First-principles data

SnCs2GeF2Br4 (space group Pm) by vdW-DF2 (remark: doubtful: the cell and its end members may not have kept one structure) → excess enthalpy over a mechanical mixture of P21/m CsSnFBr2 and P21/m CsGeFBr2 1.157 meV per atom